Crystal, Space group, Case, Theory, Remark, Calculated band-gap energy [eV], experiment
trigonal Mg3ZnO4, P3m1, -2% uniaxial strain along [0001], GGA-PBEsol, -, 2.13, -
CdO, P3221, on the lattice of HgO, HSE06+D3(BJ), doubtful, 0.32, "unstrained CdO (Fm-3m): optical gap = 2.1 eV (mostly optical gaps, may exceed electronic gap)"
Nb5Mo3C4, Cm, -, optB88-vdW, -, 0.00, -
LiH4WNS4, I-4, -, r2SCAN+D3(BJ), -, 2.12, -
Ca2CdSe2F2, P-4m2, -, HSE06, -, 2.96, -
tetragonal HfZrMoRh, P4mm, at 3 GPa, mBEEF, -, 0.00, -
monoclinic Cd2SiO4 (cadmium orthosilicate), C2/m, -, HSE06, -, 2.49, -
Zn3S2Te, I-4m2, -, r²SCAN, -, 1.67, -
calcium dicarbide-III, C2/m, -, HSE06, -, 3.59, -
trigonal Cd3HgZn2Te6, P3m1, at 1 GPa, HSE06, -, 1.14, -
orthorhombic SrCaSn2O6, Imm2, -, HSE06, -, 3.75, -
Ba2ZnWO6, I4/mmm, on the lattice of Sr2ZnWO6, HISS+SOC, -, 5.18, -
hexagonal Li6AsBi, P-6m2, -, GGA-PBEsol, -, 0.22, -
tetragonal Cs2TeCl4Br2, I4/mmm, -, HSE06, -, 3.09, -
CdZn3S3Te, P3m1, -1.5% uniaxial strain along [1-100], HSE06, -, 1.02, -
AlNbO4, I-4m2, -, HSE06, -, 3.07, -